Computed values

Q: What does ωB97M-V//ωB97X-D3(BJ) give for the gas-phase dissociation Ru(PhEt)(chd) → Ru(PhEt) + chd (PhEt: ethylbenzene, chd: 1,3-cyclohexadiene) (remark: not checked against measurements)?
A: The bond dissociation energy at 0 K is 3.48 eV.

Task: estimate the DFT-HSE06 result for an interstitial Na atom (Na_i) in HZO [Pc] (ordered alloy, lowest-energy configuration along the migration path) (remark: a rival form or path lies close; not checked against measurements).
Answer: relaxation volume (charge +1, Fermi level at the valence band top) 12.0 Å³ and relaxation volume (charge +1, Fermi level at the conduction band bottom) 13.8 Å³

Q: What does RPBE//rev-vdW-DF2 give for cyclo[C(C(CH)(CH3))CCHC(CH3)(O)CHCH]_ad + O_ad → cyclo[C(C(C)(CH3))CCHC(CH3)(O)CHCH]_ad + OH_ad on the (10-11) surface of Ru (remark: not checked against measurements)?
A: The reaction energy (each species adsorbed separately) is 0.55 eV.

Q: What does PBE0-D3(BJ)//ωB97X-D3(BJ) give for the gas-phase EI fragmentation C2H5Cl + e⁻ → [CH3CHCl]⁺ + H + 2e⁻ (parent molecule: chloroethane)?
A: The thermochemical threshold energy at 0 K is 11.81 eV.

Q: What does PBEsol + Boltzmann transport give for bcc Mo(100) under a thin melt-quenched Ta layer (layer with 30 atoms nm⁻², mean of 2 structures, cell cross-section 159 Å²) (remark: the same calculation in r2SCAN missed its lab check; a learned potential made the layer; the bare face reconstructs in this cell; so thin a layer can crystallize, which makes the result depend on the cell)?
A: The diffuseness 1 - p of electron scattering (share of drift momentum lost, 0 if specular) is 0.695 and the added resistivity times thickness per surface of a thick film is 8.51 μΩ cm nm.

Task: estimate the r2SCAN+rVV10//rev-vdW-DF2 result for an adlayer of RhCp on Rh(111) (1.57 nm² cell) (remark: not checked against measurements; the slab's lower magnetic state isn't used).
Answer: mean formation energy per adsorbate (0.6 per nm², against Rh(s), CH4(g) and H2(g)) 5.59 eV, mean formation energy per adsorbate (1.9 per nm², against Rh(s), CH4(g) and H2(g)) 5.52 eV, mean formation energy per adsorbate (2.5 per nm², against Rh(s), CH4(g) and H2(g)) 5.55 eV, mean formation energy per adsorbate (3.2 per nm², against Rh(s), CH4(g) and H2(g)) 5.64 eV, mean formation energy per adsorbate (3.8 per nm², against Rh(s), CH4(g) and H2(g)) 5.66 eV and mean formation energy per adsorbate (4.5 per nm², against Rh(s), CH4(g) and H2(g)) 5.74 eV

Task: estimate the PBE0-D3(BJ) on r2SCAN+rVV10 geometries result for the reaction Ti-O + H2O → Ti-OH + H-O of one molecule with one Ti-O bond in a-SrTiO3 (one scissile bond of 1.96 Å chosen for a low-energy product, 5 O around the attacked Ti, 2 Ti and 1 Sr around the leaving O at 103° and 121° to the scissile bond) (remark: a learned potential made the glass).
Answer: theoretical gap of the cell at Γ (before the molecule comes) 5.65 eV and theoretical gap of the cell at Γ (with the molecule beside it, before it reacts) 5.60 eV

Task: estimate the ωB97M-V//r2SCAN+rVV10 result for the reaction O-H* + Hf(NEtMe)4 → O-Hf(NEtMe)3* + HNEtMe (first ligand exchange) on hydroxylated monoclinic ZrO2(-111), with 2.3 terminal OH, 2.3 bridging OH and 2.3 H2O per nm² (1.33 nm² simulation cell) (remark: r2SCAN+rVV10 missed its lab check on barriers; a higher saddle may lie on the way; the saddle covers only a later part of the step).
Answer: activation barrier (from the start of the path) 0.16 eV, transition-state energy (relative to the separated reactants) -1.74 eV, reverse barrier (from the adsorbed products) 0.81 eV and overall barrier (largest rise from any state to a later one, desorption included) 0.64 eV

Task: estimate the DD-PBE0 on HSE06 geometries result for interstitial C (C_i) in 4H-silicon carbide (4H polytype, charge -1, spin 1/2, about Cs symmetry, nucleus: Si with 4 C at 1.78 to 1.90 Å, 2.53 Å from the atom with the most spin, mean of 2 alike) (remark: the isotropic part lacks core polarization).
Answer: isotropic ²⁹Si hyperfine coupling a -105 MHz and axial ²⁹Si hyperfine coupling b (A∥ = a + 2b) -7.40 MHz

Q: What does transition-state theory on ωB97M-V//r2SCAN+rVV10 give for H2 adsorbed on a full inhibitor layer of acetic acid (bound by AcOH + OH* → C2H3O2* + H2O; 0.7 per nm²) on methylated amorphous SiO2 (a model of SiOCH), with 2.8 Si-CH3 and 1.4 OH per nm² (1.45 nm² cell) (remark: r2SCAN+rVV10 missed its lab check on layers' densities and losses; one patch of a glass that a learned potential made; the slab may have a lower form)?
A: The log10 of the rate constant of molecular desorption in s⁻¹ (150 °C) is 12.5, the log10 of the rate constant of molecular desorption in s⁻¹ (250 °C) is 12.5, the log10 of the rate constant of molecular desorption in s⁻¹ (350 °C) is 12.5 and the log10 of the rate constant of molecular desorption in s⁻¹ (450 °C) is 12.4.

Task: estimate the r2SCAN+rVV10 result for a free-standing HfO2 slab (parent phase: polar orthorhombic Pca21, orientation: (101), cation layers: 8) (P along c, 1 F⁻ added to the P+ surface and 1 H⁺ to the P− surface per 36 Å²) (remark: not checked against measurements).
Answer: mean bond length in cation layer 1 (counted from the polarization's positive face) 2.061 Å, mean bond length in cation layer 2 (counted from the polarization's positive face) 2.153 Å, mean bond length in cation layer 3 (counted from the polarization's positive face) 2.141 Å, mean bond length in cation layer 4 (counted from the polarization's positive face) 2.133 Å, mean bond length in cation layer 5 (counted from the polarization's positive face) 2.132 Å and mean bond length in cation layer 6 (counted from the polarization's positive face) 2.130 Å

Q: What does r2SCAN on HSE06 geometries give for Se on Si's site next to a vacancy of Si in diamond cubic Si [Fd-3m] (charge -1, spin 1/2, about Cs symmetry, nucleus: Se with 3 Si at 2.43 Å, part of the defect, 3.61 Å from the atom with the most spin) (remark: sensitive to the k-mesh)?
A: The net spin on the atom (in its Voronoi cell) is 0.008 electrons.

Task: estimate the harmonic transition-state theory on optB88-vdW//rev-vdW-DF2 result for the elementary step SiF2CH3* + * → CH3* + SiF2* on Mo(110) (remark: the same calculation in rev-vdW-DF2 missed its lab check on barriers).
Answer: log10 of the forward rate constant in s⁻¹ (200 °C) 5.7, log10 of the forward rate constant in s⁻¹ (300 °C) 6.8, log10 of the forward rate constant in s⁻¹ (400 °C) 7.6 and log10 of the backward rate constant in s⁻¹ (300 °C, per site at unit coverages) 6.3

Task: estimate the PBE0-D3(BJ)//ωB97X-D3(BJ) result for gaseous GeH(OMe)3 (name: trimethoxygermane) (remark: not checked against measurements).
Answer: vertical ionization energy 9.79 eV and adiabatic ionization energy 9.29 eV

Q: What does HSE06 on r2SCAN geometries (VASP) give for Al_Ga at the ISF on the (111) plane in gallium phosphide [F-43m] (in the q = 0 charge state) (remark: not checked against measurements)?
A: The segregation energy (on the site nearest the fault plane, negative if bound) is -0.008 eV.

Task: estimate the PBEsol on rescaled r2SCAN geometries result for a substrate-free layer, 0.44 nm thick, parallel to the (100) plane of cobalt monosilicide [P213] (8 atomic layers, both surfaces Co/Si-terminated and cut 0.87 Å above the next Co/Si plane, T = 300 K, transport along the higher-conductivity in-plane <100> direction) (remark: not checked against measurements; the relaxation wasn't fully converged; functionals differ widely on its moments).
Answer: ballistic conductance per width 2.05 G₀/nm, ballistic conductance per cross-sectional area 0.361 ×10¹⁵ S/m², ratio to the bulk's ballistic conductance per area 4.78 and ratio to the bulk's conductivity (at the same constant relaxation time) 5.50

Task: estimate the r2SCAN+rVV10 result for an In atom (bonded to 2 C, and to 2 Ni of the surface) of intact adsorbed InMe3 on clean NiSi(010) (Pnma setting, b the shortest axis) (adsorbate coverage of 0.89 per nm²) (remark: the thin slab distorts; the surface is metastable, as it has a lower form; partly dissociated, with a bond stretched by over 18%; at best metastable, as a reacted form is lower).
Answer: shortest bond length In-C 2.16 Å, longest bond length In-C 2.19 Å, shortest bond length In-Ni (to the surface) 2.67 Å, longest bond length In-Ni (to the surface) 2.72 Å and height above the adsorbate-free surface's top heavy atom 2.3 Å

Q: What does HSE06 ΔSCF on r2SCAN geometries give for the nearest metal to an H on metal at an O vacancy holding one H (charge +1) in a-InGaZnO4 (low density, 5.53 g/cc) (remark: not checked against measurements; a learned potential made the glass; some sites include a lasting rearrangement of the glass)?
A: The scatter (1σ) of the core-level Ga 2p binding-energy shift (over 14 sites where that is Ga) is 0.40 eV and the scatter (1σ) of the core-level Zn 2p binding-energy shift (over 4 sites where that is Zn) is 0.20 eV.

Q: What does DFT-PBEsol give for a rutile TiO2 supercell (8 formula units) with 1 Ba substituting for Ti and 2 F for O (minimum-energy arrangement among those tried, cell and ions relaxed to zero stress, Imm2, a ≤ b along the undistorted rutile axes) (remark: not checked against measurements; the rutile cell is partly reconstructed)?
A: The lattice constant a is 5.075 Å, the lattice constant b is 5.075 Å, the lattice constant c is 2.969 Å, the volume per formula unit is 37.28 Å³ and the largest deviation of a cell angle from 90° is 12.8 degrees.

Q: What does rev-vdW-DF2//r2SCAN+rVV10 give for CH2 adsorbate on NH2/NH-terminated β-Si3N4(0001) (6.0 NH2 nm⁻², 6.0 NH nm⁻²) (molecular adsorption, coverage 0.67 nm⁻²) (remark: not checked against measurements; at best metastable, as a reacted form is lower in r2SCAN+rVV10)?
A: The adsorption energy (negative if bound) is -1.90 eV.

Q: What does PBE0-D3(BJ)//ωB97X-D3(BJ) give for the gas-phase dissociation PH2(NEtMe) → PH(NEtMe) + H (remark: not checked against measurements)?
A: The bond dissociation energy at 0 K is 2.98 eV.

Q: What does PBEsol + Boltzmann transport give for fcc Al(111) with surface roughness modeled by 0.5 monolayer of extra Al atoms at randomly chosen lattice positions (averaged over 2 configurations, surface cell area 111 Å²) (remark: the same calculation in r2SCAN missed its lab check)?
A: The diffuseness 1 - p of electron scattering (share of drift momentum lost, 0 if specular) is 0.911 and the added resistivity times thickness per surface of a thick film is 8.13 μΩ cm nm.

Task: estimate the ωB97M-V//ωB97X-D3(BJ) result for gas-phase cleavage of the parent ion InClI2⁺ into the fragment ion InI2⁺ and atomic Cl (remark: not checked against measurements).
Answer: dissociation energy at 0 K 1.50 eV

Task: estimate the r2SCAN + spin-orbit coupling + Boltzmann transport with a constant mean free path result for rock-salt lutetium monotelluride [Fm-3m] (r²SCAN geometry) (remark: the same calculation in r2SCAN missed its lab check; without dispersion, so weakly bound layers or chains may lie too far apart; the lattice has imaginary phonons at 295 K in one or more functionals).
Answer: apparent carrier density from the size of the mean Hall coefficient at 295 K 2.46 ×10²² cm⁻³ and Hall mobility at 295 K per nm of mean free path 2.15 cm²/(V s)

Task: estimate the HISS result for interstitial oxygen in amorphous Ga2O3 (site that at defect charge 0 hosts a peroxo group, with two O–Ga bonds of 1.95 and 2.10 Å from one O and two of 1.93 and 2.01 Å from the other) (remark: a learned potential made the glass; not checked against measurements, and a related check on crystals missed; a single hole may be bound too weakly; one site in one model).
Answer: transition level below conduction band (0/-1) 1.99 eV, transition level below conduction band (-1/-2) 2.14 eV, transition level above valence band (0/-1) 2.69 eV and transition level above valence band (-1/-2) 2.54 eV

Task: estimate the ωB97M-V//ωB97X-D3(BJ) result for the gas-phase dissociative electron attachment e⁻ + Nb(NtBu)H → Nb(NtBu)⁻ + H (remark: not checked against measurements).
Answer: thermochemical threshold energy at 0 K 1.97 eV

Q: What does r2SCAN + T-matrix and Boltzmann transport give for O at the P position (O_P) in ZB indium phosphide (defects of charge -1 at 1 × 10²⁰ cm⁻³, no scattering by free electrons or holes) (remark: this method missed its lab check on dopants that give free carriers)?
A: The mean phonon-defect scattering rate from the mass change alone (0.5 THz) is 0.00085 ns⁻¹, the mean phonon-defect scattering rate from the mass change alone (1 THz) is 0.017 ns⁻¹, the mean phonon-defect scattering rate from the mass change alone (1.5 THz) is 0.14 ns⁻¹, the mean phonon-defect scattering rate from the mass change alone (2 THz) is 0.73 ns⁻¹ and the mean phonon-defect scattering rate from the mass change alone (3 THz) is 0.56 ns⁻¹.

Q: What does DFT-PBEsol give for Rh-site Si at the [1-10] symmetric tilt Σ3 (111) grain boundary in CsCl-type RhAl (1 solute atom per 0.61 nm²) (remark: not checked against measurements; the fracture surfaces are metastable)?
A: The Rice-Wang change in the work of separation per solute atom (negative if embrittling) (solute at its most stable site on either fracture surface) is -1.16 eV.

Task: estimate the PBE0-D3(BJ)//ωB97X-D3(BJ) result for the gas-phase dissociation Zr(SiH3)(OMe)3 → Zr(OMe)3 + SiH3 (remark: not checked against measurements).
Answer: bond dissociation energy at 0 K 2.60 eV

Q: What does HSE06 + transition-state theory with a kT/h prefactor give for a Si DB with three O nearest neighbours near the Si(001)/SiO2 interface (model #2) (2.6 Å into the amorphous SiO2 from interface 1, total charge 0, reaction: Si• + HF → Si-F + H) (remark: one path at one site in one model; the released atom ends up bonded, not free; may include a change elsewhere in the stack; the reactants have a lower arrangement; not checked against measurements)?
A: The log10 of the zero-point-corrected forward rate per second (at 125 °C) is 8.9 and the log10 of the zero-point-corrected forward rate per second (at 400 °C) is 10.8.

Q: What does r2SCAN+rVV10 give for Cl substituting for Si at the coincidence interface of C54 TiSi2(001) with two sheets of graphene (one solute atom per 0.59 nm², matched at 1:4 surface cells, rotated by 0.1°, graphene strained by -2.8% and -3.4%, with a the shortest axis and c the longest) (remark: the same calculation in r2SCAN missed its lab check; an idealized interface, with no sites tried inside the graphene)?
A: The Rice-Wang change in the work of separation per solute atom (negative if embrittling) (solute on the TiSi2 fracture surface) is -0.95 eV and the change in the work of separation per area (solute on the TiSi2 fracture surface) is -0.26 J/m².

Task: estimate the DFT-PBEsol result for O-deficient t-HfO2 (P42/nmc) with 3.12% of O sites vacant and uncompensated (lattice-matched to the (001) plane of the polar phase at 0% biaxial strain, in its own lowest-energy orientation, Hf32O62 supercell) (remark: not checked against measurements; the tetragonal cell has distorted in this method).
Answer: theoretical band gap (counting any defect levels) 0.97 eV